Computed values

compound; symmetry; method; avg. Bader vol. (K) [Å3]; avg. Bader vol. (H) [Å3]; avg. Bader vol. (S) [Å3]; avg. Bader vol. (O) [Å3]
monoclinic K₃S₃O₁₁H; P2₁/c; DFT-r2SCAN; 19.8; 1.3; 3.8; 17.0